Computed values

HSE06 on r2SCAN geometries gives a Ga atom (bonded to 4 O at 1.81 to 1.92 Å) in underdense amorphous InGaZnO4 of density 4.75 g/cm³ (quenched sample no. 4, free of defects) (remark: such values missed their lab check; a learned potential made the glass) a ⁷¹Ga quadrupolar coupling constant C_Q of 33.4 MHz.